DFT results

r2SCAN predicts that K2 Pd3 Se4 (Fmmm) has a volume of 25.9 Å³ per atom.

PBEsol gives Ni1 Pd1 Rh4 Ti2 (Cmmm) a volume of 13.4 Å³ per atom.

MACE-MPA-0+D3(BJ) (machine-learned potential) gives Bi1 Si1 Te3 (P-31m) a volume of 31.9 Å³ per atom.

r2SCAN gives Fe2PtPdGaSi (P4mm) a volume of 13.6 Å³ per atom.

PET-MAD-S 1.6 (machine-learned potential) predicts that Cd2 Pb2 S3 Te1 (Cm) has a volume of 25.6 Å³ per atom.

r2SCAN gives Pd3 S2 (R32) a volume of 17.2 Å³ per atom.

PBEsol predicts that Al2 Ga1 Hf3 Ni1 Pd2 (Amm2) has a volume of 16.4 Å³ per atom.

r2SCAN gives Bi1 In2 S1 Se3 (C2/m) a volume of 28.6 Å³ per atom.

PET-OMat-S (machine-learned potential) gives Na1 Se2 Sm1 (R-3m) a volume of 27.2 Å³ per atom.

PBEsol gives In5 Sb3 Sn1 Te1 (P1) a volume of 35.2 Å³ per atom.

MS-PBEl gives La2SnGe2 (P4/mbm) a volume of 26.2 Å³ per atom.

PET-OMat-S (machine-learned potential) gives Cu1 Rh3 Zn2 (Cmmm) a volume of 13.6 Å³ per atom.

HSE06 gives Sc3BiN (R-3m) a volume of 17.9 Å³ per atom.

LDA gives La1 Na2 S4 Sb1 (P2/m) a volume of 23.0 Å³ per atom.

MACE-MPA-0 (machine-learned potential) predicts that Fe1 La2 Rh1 Si4 (Pm) has a volume of 18.6 Å³ per atom.

r²SCAN+SOC predicts that Ti3Ir2Ge3 (P-62m) has a volume of 15.8 Å³ per atom.